Calculated properties

Formula, Symmetry, Case, Theory, Remark, Result
"AlN(0001), with three F for every four top Al atoms", -, surface F atom (bonded to Al; level with the surface's top heavy atom; one of 3 alike), HSE06 ΔSCF on r2SCAN+rVV10 geometries, "its lab check passed, but had no case like this; the slab has an unscreened polarization field", F 1s photoelectron peak position on a vacuum-referenced binding-energy scale calibrated with one experimental line 690.74 eV
tetragonal intermetallic CuAl2, "I4/mcm, tetragonal", "P trapped at a vacancy of Al, P next to 2 Cu and 4 Al", DFT (r2SCAN), -, energy quantum of the softest of the three localised phosphorus vibrations with the host held fixed 26 meV; intermediate ħω of the three localized P modes in a rigid host lattice 31 meV; energy of the highest of the three local vibrational modes of P in a frozen host lattice 35 meV
amorphous In-Ga oxide (In:Ga = 2:1), -, "In atom (bonded to 6 O; 3.88 Å from the defect) at an O vacancy holding one H (charge +1; as H on metal; the missing O was bonded to 2 In and 1 Ga; nearest metals In at 2.0 Å, In at 2.1 Å, Ga at 2.8 Å, In at 3.1 Å and Ga at 3.2 Å)", DFT (r2SCAN), "not checked against measurements; a learned potential made the glass; includes a lasting rearrangement of the glass; without the cell's charged background, about 0.2 eV higher per unit of positive charge; with the core hole its sign may differ", initial-state chemical shift of the In 1s binding energy from its mean in the defect-free film 0.42 eV; initial-state ΔBE(In 1s) vs. the same atom without the defect 0.04 eV
amorphous phase of In-Ga-Zn-O with 5:1:6 cation stoichiometry, -, "O atom (bonded to 1 In and 3 Zn; 3.60 Å from the defect) at interstitial H (charge -1; as a hydroxyl; nearest metals Zn at 2.4 Å, Zn at 2.5 Å, Zn at 2.5 Å, Ga at 2.7 Å and In at 2.8 Å)", DFT (r2SCAN), "such values missed their lab check; a learned potential made the glass; it may ionize in a larger cell; metals trap two of the electrons, and in HSE06 such forms are almost never as stable as charge +1; includes a lasting rearrangement of the glass", ¹⁷O NMR quadrupolar coupling parameter C_Q 1.68 MHz; EFG tensor asymmetry 0.27
neutral Cd atom interacting with a neutral I atom in vacuum, -, "lowest electronic state found, spin-unrestricted", scalar-relativistic r2SCAN, -, ⟨S^2⟩ at 0.8 Å separation 3.76; ⟨S^2⟩ at 0.9 Å separation 0.76; ⟨S^2⟩ at 1 Å separation 0.75; ⟨S^2⟩ at 1.1 Å separation 0.75; ⟨S^2⟩ at 1.2 Å separation 0.75; ⟨S^2⟩ at 1.3 Å separation 0.75
oxygen vacancy near the a-SiO2/a-InGaZnO4 interface, -, "0.8 Å into the amorphous InGaZnO4 from interface 1, total charge 0, reaction: among the atoms of the O vacancy + H2, a step that breaks Ga-H, In-O, In-O, In-Si and O-H and forms Ga-H, In-O, In-O and Si-H", hybrid DFT (HSE06), one path at one site in one model; a more direct path may be much lower; not checked against measurements, activation energy of the forward reaction 1.47 eV; reverse barrier 1.67 eV
hexagonal intermetallic LaGaBi2, "P6/mmm, hexagonal", r2SCAN structure, DFT (r2SCAN), "without dispersion, so weakly bound layers or chains may lie too far apart", average carrier speed at the Fermi level 7.52 ×10⁵ m/s
an adatom of Al on free-standing monolayer GaSe, -, -, r2SCAN+rVV10 with spin–orbit coupling, one charge is never the lowest in HSE06 (negative U); such values missed their lab check, ε(+1/0) − Ev 1.86 eV; Ec − ε(+1/0) 0.71 eV; absolute (+1/0) transition level (vacuum level = 0) -4.20 eV; ε(0/-1) − Ev 1.96 eV; Ec − ε(0/-1) 0.61 eV; absolute (0/-1) transition level (vacuum level = 0) -4.10 eV
gas-phase reaction Ru(C2H5)Cp(CO)2 + cyclo[OSiH2OSiH2OSiH2] → Ru(OSiH2OSiH2OSiH2CH2CH3)Cp(CO)2, -, second reactant: a molecular model of a siloxane ring of three Si; surface modeled: silica, ωB97X-D3(BJ), -, "Hirshfeld (stockholder) charge of ruthenium in the product 0.40 e; Si Hirshfeld charge (reaction site, product) 0.40 e"
(110) surface of CuCl, -, "ligand transfer Cl* + H(Me2amd) → Me2amd* + HCl (Me2amd = N,N'-dimethylacetamidinate), which hands Me2amd to a top Cu atom (originally bonded to 3 Cl), 1.60 nm² cell", HSE06-D3(BJ)//r2SCAN+rVV10, "not checked against measurements; the product has a lower form; the whole slab distorted, so it may not be the real surface", "net reaction energy including product desorption, relative to the separated reactants 0.77 eV; desorption energy of the volatile product 0.36 eV"
amorphous oxide of In and Zn in the atomic ratio 5:1, -, "O atom (bonded to 4 In and 1 Zn; 2.93 Å from the defect) at interstitial H (charge -1; as a hydroxyl; nearest metals Zn at 2.1 Å, In at 2.5 Å, In at 2.5 Å, In at 2.6 Å and In at 3.2 Å)", DFT (r2SCAN), "not checked against measurements; a learned potential made the glass; it may ionize in a larger cell; metals trap two of the electrons, and in HSE06 such forms are almost never as stable as charge +1; without the cell's charged background, about 0.2 eV higher per unit of positive charge; with the core hole its sign may differ", initial-state chemical shift of the O 1s binding energy from its mean in the defect-free film -0.03 eV; initial-state ΔBE(O 1s) vs. the same atom without the defect 0.01 eV
CH3CH2OH adsorbed on the Ru (0001) facet, -, -, r2SCAN+rVV10//rev-vdW-DF2, the same calculation in rev-vdW-DF2 missed its lab check, "adsorption energy, with more negative values meaning stronger binding -1.02 eV; reaction energy to form it from the gases CH4, H2O and H2 0.83 eV"
amorphous phase of In-Ga-Zn-O with 10:1:1 cation stoichiometry, -, "O atom (neighbours Ga at 1.84 Å (which has 4 O), In at 2.08 Å (5 O), In at 2.13 Å (5 O)), defect-free, quenched sample 1, 1 eV broadening, energy scale calibrated to ZnO's measured peak", LAK with a full core hole on r2SCAN geometries, such values missed their lab check; a learned potential made the glass, oxygen K-edge photoabsorption onset (defined by σ reaching 0.25 Mb) 531.62 eV; absorption-weighted mean photon energy ⟨E⟩ at the O K edge from 528 to 548 eV 538.53 eV; position of the 1st of 2 absorption peaks at the O K edge 533.9 eV; O K-edge absorption peak energy (2nd of 2 peaks) 540.0 eV
"Ti-substituted Pca2₁ HfO2, 12.5% of cation sites", -, "stress-free, one quasi-random Hf28Ti4O64 cell", DFT-PBEsol, not checked against measurements, ⟨ε∞⟩ 5.45
"Si-O bond breaking (Hf silicate cluster: Si(OH)3-OHf(OH)3, attacking species: H2O, solvent: water)", -, "3 further explicit waters, in pure water, associative path", r2SCAN-D4/SMD//B3LYP-D4, "this method missed its lab check; includes the metal's uptake of water; the metal may hold too few waters; forms with a further bridge, which can be much lower, were left out", "Gibbs energy change ΔG for forming the prereaction complex from the separated reactants at 25 °C -53.4 kJ/mol; ΔG‡(TS1) vs. separated reactants (Si–O formation + H transfer, 25 °C) 16.9 kJ/mol; relative Gibbs energy of the intermediate adduct (25 °C, separated reactants taken as zero) -3.0 kJ/mol; G(TS2) − G(separated reactants) for the Si–O bond-breaking step at 25 °C 9.0 kJ/mol; Gibbs free energy of the product complex relative to the separated reactants at 25 °C -28.2 kJ/mol"
monoclinic HfO2, P21/c, "Ru on Hf's site, charge -1, spin 1/2, about C1 symmetry, nucleus: Hf with 7 O at 2.04 to 2.25 Å, 3.32 Å from the atom with the most spin", hybrid DFT (HSE06), hardly checked against measurements for such a metal; the isotropic part lacks core polarization, ¹⁷⁷Hf A-tensor eigenvalue of smallest magnitude 9.80 MHz; intermediate-magnitude principal value of the ¹⁷⁷Hf hyperfine tensor 9.94 MHz; ¹⁷⁷Hf principal hyperfine coupling constant (largest in magnitude) 11.6 MHz